Calculated properties

[r²SCAN] Sn₇C (P4̄3m): electronic density of states near the Fermi level (within about 0.2 eV) = 0.281 states/eV per atom
[HSE] FeRh₂In (P4/mmm), P = 9 GPa: electronic density of states near the Fermi level (within about 0.2 eV) = 0.172 states/eV per atom, spin polarisation of the electronic states near the Fermi level = 42.38 %, highest spin moment of any atom = 3.725 μ_B
[rev-vdW-DF2] NiGaO₃ (P6₃/mmc), -1% (112̄0) biaxial strain: electronic density of states near the Fermi level (within about 0.2 eV) = 0.258 states/eV per atom, spin polarisation of the electronic states near the Fermi level = 97.51 %, highest spin moment of any atom = 0.747 μ_B
[r²SCAN] AlPt (P4/mmm): electronic density of states near the Fermi level (within about 0.2 eV) = 0.314 states/eV per atom
[WC] LaAuGaAl₂ (Imm2): electronic density of states near the Fermi level (within about 0.2 eV) = 0.267 states/eV per atom
[HSE06+D3(BJ)] VTi₂Se₆ (R3̄), cell parameters taken from SnTi₂Se₆: electronic density of states near the Fermi level (within about 0.2 eV) = 0.150 states/eV per atom, spin polarisation of the electronic states near the Fermi level = 80.61 %, highest spin moment of any atom = 1.227 μ_B
[HSE03] CoPd5 (P-62m) (remark: doubtful: the run may have ended in a false, metastable or unconverged electronic or spin state): electronic density of states near the Fermi level (within about 0.2 eV) = 0.613 states/eV per atom, spin polarisation of the electronic states near the Fermi level = -63.75 %, highest spin moment of any atom = 2.580 μ_B
[rMS-RPBEl] Heusler Ru₂MnGa (Fm3̄m) (remark: not the ground state): electronic density of states near the Fermi level (within about 0.2 eV) = 0.328 states/eV per atom, mean carrier speed at the Fermi energy = 3.601 10⁵ m/s, spin polarisation of the electronic states near the Fermi level = 65.97 %, highest spin moment of any atom = 2.635 μ_B
[r2SCAN+SOC] MgNiTh₂N₄ (Pmm2): electronic density of states near the Fermi level (within about 0.2 eV) = 0.199 states/eV per atom
[HSE] SrPt₂Ga₃ (P6/mmm): electronic density of states near the Fermi level (within about 0.2 eV) = 0.498 states/eV per atom, G_VRH = 38.54 GPa, Young's modulus (Voigt–Reuss–Hill average) = 102.9 GPa, c11 = 133.8 GPa, c12 = 64.68 GPa, c13 = 92.68 GPa
[WC] VCuAl (I4mm): electronic density of states near the Fermi level (within about 0.2 eV) = 0.536 states/eV per atom, mean carrier speed at the Fermi energy = 3.321 10⁵ m/s
[HSEsol] Nb₂RuN (P6̄m2): electronic density of states near the Fermi level (within about 0.2 eV) = 0.784 states/eV per atom, mean carrier speed at the Fermi energy = 3.291 10⁵ m/s
[r²SCAN] Pt₅Tl (Cmmm): electronic density of states near the Fermi level (within about 0.2 eV) = 0.929 states/eV per atom
[GGA-PBEsol] In3Al2N2As3 (R3m): electronic density of states near the Fermi level (within about 0.2 eV) = 0.159 states/eV per atom
[DFT-LDA] Ti4RuCu3 (P4mm): electronic density of states near the Fermi level (within about 0.2 eV) = 0.893 states/eV per atom
[r2SCAN+D3(BJ)+SOC] Ga₄NP₂Sb (Pmm2): electronic density of states near the Fermi level (within about 0.2 eV) = 0.099 states/eV per atom
[r2SCAN-L] Nb5Ir (Cmmm): electronic density of states near the Fermi level (within about 0.2 eV) = 0.753 states/eV per atom
[HSE12s] CoPt₃ (Pm3̄m), sheared by +3.6% between the [110] and [001] axes: electronic density of states near the Fermi level (within about 0.2 eV) = 0.549 states/eV per atom, spin polarisation of the electronic states near the Fermi level = -9.30 %, highest spin moment of any atom = 2.652 μ_B, strain energy per atom = 7.170 meV/atom, shear component of the stress tensor = 4.271 GPa [lab value: unstrained CoPt3 (L1_2 ordered, Pm-3m): ordered moment 1.64 μB (for Co, bulk, chemically ordered, polarized neutron scattering)]
[GGA-PBEsol] Ti₂InN (R3̄m): electronic density of states near the Fermi level (within about 0.2 eV) = 0.685 states/eV per atom, mean carrier speed at the Fermi energy = 2.456 10⁵ m/s
[r2SCAN+SOC] RhZr (Pm3̄m): electronic density of states near the Fermi level (within about 0.2 eV) = 0.899 states/eV per atom
[HSE03+SOC] La₂CCl (R3̄m): electronic density of states near the Fermi level (within about 0.2 eV) = 0.367 states/eV per atom, mean carrier speed at the Fermi energy = 5.278 10⁵ m/s
[HSE] silver indium disulfide (P3m1): electronic density of states near the Fermi level (within about 0.2 eV) = 0.064 states/eV per atom
[PBEsol+SOC] MgCrCl₆ (R3̄): electronic density of states near the Fermi level (within about 0.2 eV) = 0.524 states/eV per atom, highest spin moment of any atom = 2.196 μ_B, maximum absolute local orbital moment = 0.038 μ_B
[DFT-LDA] MnNiPdSe₆ (P312) (remark: not the ground state): electronic density of states near the Fermi level (within about 0.2 eV) = 0.466 states/eV per atom, spin polarisation of the electronic states near the Fermi level = -9.62 %, highest spin moment of any atom = 2.715 μ_B